First-principles data

Calculations on GaScAl2N4 [I-4m2] with r2SCAN yield an electron effective mass of 0.32 m_e. With r2SCAN+D4, we obtain for C26H16O2 [P2_1/c, monoclinic] (at 0.5 GPa) (remark: doubtful: the cell isn't fully relaxed) an electron effective mass of 1.25 m_e. Calculations on AlCdF5 [Immm, orthorhombic] with TM yield an electron effective mass of 0.54 m_e. Calculations on ordered ZnSn0.75Si0.25P2 [C2, monoclinic] (+2.4% biaxial strain in the (001) plane) with PBEsol (remark: doubtful) yield an electron effective mass of 0.09 m_e. With PBEsol, we obtain for BeTe [F-43m] (-0.8% biaxial strain in the (111) plane) an electron effective mass of 0.34 m_e. With rVV10, we obtain for C12H8AuN5O3 [C2, monoclinic] (-0.75% biaxial strain in the (001) plane) an electron effective mass of 3.45 m_e. Calculations on AuCa2P [R3m, rhombohedral] with HSE06 yield an electron effective mass of 0.40 m_e. With PBEsol, we obtain for aluminium niobate [Cmcm, orthorhombic] (remark: doubtful: two programs disagree under PBEsol) an electron effective mass of 2.08 m_e. Calculations on YLuO3 [R-3c] with r2SCAN yield an electron effective mass of 0.49 m_e. Calculations on Na3Ba3Sb2Bi [P-62m, hexagonal] with r2SCAN yield an electron effective mass of 0.25 m_e. With r2SCAN, we obtain for PbZrO3 [P21/m] (+2.4% uniaxial strain along [010]) an electron effective mass of 0.71 m_e. With r2SCAN, we obtain for Be3Ba3As2PH3 [R3, rhombohedral] (+0.8% biaxial strain in the (10-10) plane) (remark: doubtful) an electron effective mass of 0.80 m_e. With TASK, we obtain for Na2LiSbTe4 [I-4] (remark: doubtful) an electron effective mass of 0.63 m_e. With r2SCAN, we obtain for Tl2PdF3I [Amm2] (remark: doubtful) an electron effective mass of 0.84 m_e. With TASK, we obtain for ZnCdGeSe4 [I-4, tetragonal] (-4.5% biaxial strain in the (001) plane) an electron effective mass of 0.26 m_e. With r2SCAN, we obtain for AlNaMg2Te4 [I-42m, tetragonal] an electron effective mass of 0.21 m_e. With r2SCAN, we obtain for Pb3CdSe2Te2 [R3m, rhombohedral] (on the lattice of MgPb3Se2Te2) an electron effective mass of 0.21 m_e. With vdW-DF2, we obtain for bismuth tribromide [P2_1/c, monoclinic] (+1% uniaxial strain along [010], other dimensions held) an electron effective mass of 0.67 m_e. With r2SCAN+SOC, we obtain for CdAgF3 [Pm-3m, cubic] an electron effective mass of 0.46 m_e. With rVV10, we obtain for C4H8N10O8 [P-1, triclinic] (-3% biaxial strain in the (001) plane) (remark: doubtful) an electron effective mass of 5.15 m_e. Calculations on In2CdCs4Cl12 [R-3m, rhombohedral] with HSE06 yield an electron effective mass of 0.37 m_e. With r2SCAN+D3(BJ), we obtain for Se2S [P1] (-3.6% biaxial strain in the (001) plane) an electron effective mass of 0.34 m_e. With rMS-RPBEl, we obtain for Si [C2/m] an electron effective mass of 0.31 m_e. In the lab, Si (phase not stated) shows an electron mass of 0.19 m_e (smallest effective mass). With HSE06+D3, we obtain for hcp argon [P6_3/mmc, hexagonal] an electron effective mass of 0.60 m_e. Measurements on Ar (solid, Fm-3m) find an electron mass of 0.5 m_e (from Wannier series of Xe impurity, impurity exciton spectra). Calculations on ordered BiScSe2Te0.25S0.75 [Pm, monoclinic] with r2SCAN+D3(BJ) (remark: doubtful) yield an electron effective mass of 0.42 m_e. With HSE06, we obtain for ordered AlP0.2Sb0.8 [R3m, rhombohedral] (+1.5% biaxial strain in the (0001) plane, other dimensions held) an electron effective mass of 0.17 m_e. Calculations on In2Ga2S5Se [C2] with SCAN yield an electron effective mass of 0.08 m_e. Calculations on Zn3SnS2Se2 [Cmm2, orthorhombic] with HSE06 yield an electron effective mass of 0.27 m_e. Calculations on Cs3H2F [I4/mmm] with LDA yield an electron effective mass of 0.53 m_e. With MGGAC, we obtain for cubic Hf3N4 [I-43d] (+1.2% uniaxial strain along [111]) an electron effective mass of 0.41 m_e. With r2SCAN, we obtain for WMgN2 [P6_3/mmc, hexagonal] an electron effective mass of 0.48 m_e. Calculations on ordered AlP0.4As0.2Sb0.4 [Imm2, orthorhombic] (at 1.5 GPa) with mBJ (remark: doubtful) yield an electron effective mass of 0.33 m_e.